When monoclinic Al2Ba2Zn3 in C2/m is calculated with DFT (r2SCAN), the ε_1 at 633 nm is -5.7 and the imaginary dielectric function ε_2(633 nm) is 19.
We ran r²SCAN+rVV10 on triclinic C7H13EuN2O12 in P-1 and found that its elastic stiffness C24 is 2.9 GPa, its elastic stiffness C25 is 1.3 GPa, its elastic stiffness C26 is -7.6 GPa, its elastic stiffness C34 is 1.6 GPa, its elastic stiffness C35 is 5.2 GPa and its elastic stiffness C36 is -6.0 GPa.
When monoclinic Au2CuInO6 in C2/c is calculated with r²SCAN+rVV10, the elastic stiffness C11 is 285 GPa, the elastic stiffness C12 is 73.2 GPa, the elastic stiffness C13 is 77.1 GPa, the elastic stiffness C22 is 195 GPa, the elastic stiffness C23 is 92.9 GPa and the elastic stiffness C33 is 69.8 GPa.
When monoclinic Bi2K3O12P3 in C2/c is calculated with r²SCAN + SOC, the r2SCAN band gap with spin-orbit coupling is 3.70 eV.